Simulation summary

With HISS, we obtain for the v_Ba⁰ defect (site 2 of 2) in barium scandium iron oxide Ba₃ScFe₂O₉ (space group P3̄m1, #164) (30-atom simulation cell) a net magnetic moment of the simulation cell (spin only) of 12 μ_B and a highest spin moment of any atom of 3.145 μ_B.